Simulation summary

Q: What does PBEsol give for an atomically thin sheet of NaGaSeTe (lattice parameters set to InGaSeTe values)?
A: The mean distance to the nearest neighbour is 2.735 Å, the height between the outermost atoms is 5.958 Å and the mean distance from the Na site to its 4 nearest neighbours is 2.876 Å.

Task: estimate the PBE result for tetragonal Pb3ZrTi2O9 (P4mm) (+2.4% biaxial strain in (100), no Poisson relaxation).
Answer: mean distance to the nearest neighbour 2.037 Å, shortest distance from O to its first shell of neighbours 1.728 Å and longest distance from O to its first shell of neighbours 2.113 Å

Q: What does PBEsol give for monoclinic NaTlSb2Se4 (C2/m) (+2% strain along [001], no Poisson relaxation)?
A: The mean distance to the nearest neighbour is 2.866 Å, the shortest distance from Na to its first shell of neighbours is 3.052 Å and the longest distance from Na to its first shell of neighbours is 3.054 Å.

Q: What does PBE give for an atomically thin sheet of Mn2PBiS6?
A: The mean distance to the nearest neighbour is 2.286 Å, the height between the outermost atoms is 3.478 Å, the lattice constant a is 6.230 Å and the mean distance from the Bi site to its 4 nearest neighbours is 2.697 Å.